DFT results

NiSi (102) (Pnma), outer planes as cut: Ni/Si/Ni/Si2 at depths of 0.0/0.5/0.6/0.9 Å, axes: 5.2 × 3.4 × 5.6 Å by rev-vdW-DF2 (remark: not checked against measurements) -> work function 4.8 eV [experiment: NiSi (Pnma): work function 4.84 eV (approximate value)]
Ni$_2$Al$_3$ (10-10) (P-3m1), outer planes as cut: AlNi/AlNi/Al/AlNi at depths of 0.0/1.2/2.3/3.5 Å, axes: 4.0 × 4.0 × 4.9 Å by rev-vdW-DF2 (remark: not checked against measurements) -> work function 4.5 eV